First-principles data

BaCoIrGe2 (I-4m2) was studied in r²SCAN, where its elastic constant (C11) equals 149 GPa, its elastic constant (C12) equals 44.4 GPa, its elastic constant (C13) equals 50.3 GPa, its elastic constant (C33) equals 70.6 GPa, its elastic constant (C44) equals 49.4 GPa and its elastic constant (C66) equals 60.5 GPa.
ordered Hf0.5Zr2.5In2 (P4/mmm) was studied in r²SCAN, where its elastic constant (C11) equals 178 GPa, its elastic constant (C12) equals 47.8 GPa, its elastic constant (C13) equals 78.0 GPa, its elastic constant (C33) equals 141 GPa, its elastic constant (C44) equals 81.8 GPa and its elastic constant (C66) equals 27.3 GPa.
RbLi2ScBr6 (R-3) was studied in r2SCAN+rVV10, where its elastic constant (C11) equals 36.1 GPa, its elastic constant (C12) equals 11.0 GPa, its elastic constant (C13) equals 7.2 GPa, its elastic constant (C33) equals 21.1 GPa, its elastic constant (C44) equals 5.5 GPa and its elastic constant (C14) equals -1.2 GPa.
Within r²SCAN, AgAuO2 (P21/c) is found to have an elastic constant (C11) of 115 GPa, an elastic constant (C12) of 76.2 GPa, an elastic constant (C13) of 64.6 GPa, an elastic constant (C22) of 74.8 GPa, an elastic constant (C23) of 66.4 GPa and an elastic constant (C33) of 160 GPa.
MgRhSn (P-62m) was studied in r²SCAN, where its elastic constant (C11) equals 187 GPa, its elastic constant (C12) equals 104 GPa, its elastic constant (C13) equals 85.9 GPa, its elastic constant (C33) equals 102 GPa and its elastic constant (C44) equals 51.4 GPa.
ScPd5Pt6 (Immm) was studied in r²SCAN, where its elastic constant (C44) equals 84.9 GPa, its elastic constant (C55) equals 112 GPa and its elastic constant (C66) equals 81.8 GPa.
Within r²SCAN, La4B2N5 (C2/m) is found to have an elastic constant (C11) of 267 GPa, an elastic constant (C12) of 86.5 GPa, an elastic constant (C13) of 84.2 GPa, an elastic constant (C22) of 206 GPa, an elastic constant (C23) of 85.2 GPa and an elastic constant (C33) of 263 GPa.
Within r2SCAN+rVV10, C14H19NO5 (P1) is found to have an elastic constant (C45) of -3.8 GPa, an elastic constant (C46) of -2.1 GPa and an elastic constant (C56) of 2.4 GPa.
TaV2Te6 (C2/m) was studied in r2SCAN+rVV10, where its elastic constant (C44) equals 28.5 GPa, its elastic constant (C55) equals 10.5 GPa, its elastic constant (C66) equals 9.6 GPa, its elastic constant (C15) equals -0.7 GPa, its elastic constant (C25) equals 0.9 GPa and its elastic constant (C35) equals 8.2 GPa.
BaMn3(PO4)3 (Imma) was studied in r2SCAN+U, where its elastic constant (C11) equals 187 GPa, its elastic constant (C12) equals 84.2 GPa, its elastic constant (C13) equals 62.1 GPa, its elastic constant (C22) equals 151 GPa, its elastic constant (C23) equals 59.1 GPa and its elastic constant (C33) equals 190 GPa.
Within r²SCAN, ordered Ba0.5Ca0.5TiO3 (Amm2) is found to have an elastic constant (C44) of 75.0 GPa, an elastic constant (C55) of 82.2 GPa and an elastic constant (C66) of 103 GPa.
ScRhCuSn (F-43m) was studied in r²SCAN, where its elastic constant (C11) equals 166 GPa, its elastic constant (C12) equals 128 GPa and its elastic constant (C44) equals 66.3 GPa.
Within r²SCAN, Pb3(SeO3)2I2 (C2/c) is found to have an elastic constant (C11) of 67.6 GPa, an elastic constant (C12) of 21.8 GPa, an elastic constant (C13) of 12.6 GPa, an elastic constant (C22) of 41.8 GPa, an elastic constant (C23) of 8.7 GPa and an elastic constant (C33) of 27.6 GPa.
Within r²SCAN, Sm4O4Se3 (Amm2) is found to have an elastic constant (C11) of 181 GPa, an elastic constant (C12) of 51.4 GPa, an elastic constant (C13) of 50.2 GPa, an elastic constant (C22) of 195 GPa, an elastic constant (C23) of 62.5 GPa and an elastic constant (C33) of 137 GPa.
Within r²SCAN, MnPd6Au (P4/mmm) is found to have an elastic constant (C11) of 208 GPa, an elastic constant (C12) of 153 GPa, an elastic constant (C13) of 147 GPa, an elastic constant (C33) of 210 GPa, an elastic constant (C44) of 70.1 GPa and an elastic constant (C66) of 81.6 GPa.
Sr6FeTi3O14 (P4mm) was studied in r2SCAN+U, where its elastic constant (C11) equals 278 GPa, its elastic constant (C12) equals 81.2 GPa, its elastic constant (C13) equals 91.9 GPa, its elastic constant (C33) equals 264 GPa, its elastic constant (C44) equals 81.5 GPa and its elastic constant (C66) equals 99.6 GPa.